Computed values

Pb adatom on a free-standing 1H-MoS2 monolayer with a V_S2 column vacancy (top and bottom S of the same column missing), as adsorbed / r2SCAN+rVV10 (remark: this method missed its lab check) / perpendicular distance from the mid-plane of the sheet: 2.53 Å
zincblende Si0.5Ge0.5, vacancy-H pair (V_Si–H_i), an ordered alloy, charge -2, spin 1/2, about Cs symmetry, nucleus: Si with 4 Ge at 2.40 Å, 6.19 Å from the atom with the most spin, mean of 2 alike / DD-PBE0 on HSE06 geometries (remark: the isotropic part lacks core polarization) / Fermi-contact hyperfine coupling a for silicon-29: -7.38 MHz / ²⁹Si anisotropic hyperfine parameter b (with A∥ = a + 2b): -0.97 MHz
Cl at the Σ17 (410) symmetric tilt grain boundary ([001] tilt axis) in fcc Cu, one impurity atom per 0.79 nm² / PBEsol (remark: only its sign in r2SCAN was checked against measurements) / free-surface minus interface segregation energy per solute atom (Rice-Wang, negative = embrittling), with the most stable site on either fracture surface: -2.84 eV
an isolated pair of neutral Ca and Rh atoms, lowest electronic state found, head-on collision, by centre-of-mass energy / scalar-relativistic ωB97M-V (remark: not checked against measurements) / r_min at 1 eV: 1.691 Å / r_min at 3 eV: 1.605 Å / r_min at 10 eV: 1.449 Å / r_min at 30 eV: 1.260 Å / r_min at 100 eV: 1.018 Å / r_min at 300 eV: 0.803 Å
amorphous phase of In-Ga-Zn-O with 2:1:1 cation stoichiometry, Ga atom (bonded to 5 O; 3.84 Å from the defect) at an O vacancy (charge +2; the missing O was bonded to 4 In; nearest metals In at 2.1 Å, In at 2.5 Å, In at 2.6 Å, In at 2.7 Å and Zn at 3.6 Å) / r²SCAN (remark: not checked against measurements; a learned potential made the glass; without the cell's charged background, about 0.2 eV higher per unit of positive charge; with the core hole its sign may differ) / Ga 1s BE shift (initial state only) vs. mean Ga BE of the defect-free film: 0.40 eV / initial-state ΔBE(Ga 1s) vs. the same atom without the defect: 0.20 eV
quartz (silicon dioxide) [P3_221], Cu incorporated on the Si sublattice (Cu_Si), charge 0, spin 3/2, about C2 symmetry, nucleus: O with 2 Si at 1.61 to 1.62 Å, 4.23 Å from the atom with the most spin, mean of 2 alike / PBEsol on HSE06 geometries / isotropic hyperfine parameter a for ¹⁷O: -0.21 MHz / oxygen-17 anisotropic hyperfine constant b, defined by A∥ = a + 2b: -2.50 MHz / C_Q(¹⁷O): -4.84 MHz / net spin within the atom's Voronoi cell: 0.046 electrons
CH3C(C)C(C)CH adsorbed on Ru(10-11) / rev-vdW-DF2 (remark: this method missed its lab check) / reaction energy of formation from gaseous CH4 and gaseous H2: 5.01 eV
a-InGaZnO4 cooled at a rate of 270 × 10¹² K/s, O atom (bonded to 3 In and 1 Zn; 2.94 Å from the defect) at an O vacancy holding one H (charge -1; as H on metal; the missing O was bonded to 2 In and 2 Zn; nearest metals Zn at 1.9 Å, In at 2.0 Å, In at 2.5 Å, Zn at 2.8 Å and In at 3.5 Å) / HSE06 on r2SCAN geometries (remark: such values missed their lab check; a learned potential made the glass; metals trap two of the electrons, and in HSE06 such forms are almost never as stable as charge +1; includes a lasting rearrangement of the glass) / ¹⁷O NMR quadrupolar coupling parameter C_Q: -1.31 MHz